Within DFT-r2SCAN, NdMg5Ni (space group Cmcm) (remark: 4f moments left out) is found to have a net spin moment of 0.00 μB/atom.
Y2Zr11C12 (space group P-3) was studied in DFT-r2SCAN (remark: the magnetic order is undecided), where its net spin moment equals 0.01 μB/atom.
SnGeO2F4 (space group C2/m) was studied in r2SCAN+rVV10, where its net spin moment equals 0.00 μB/atom.
Fe6AlSb3 (space group P6_3/m) was studied in DFT-r2SCAN, where its net spin moment equals 1.62 μB/atom.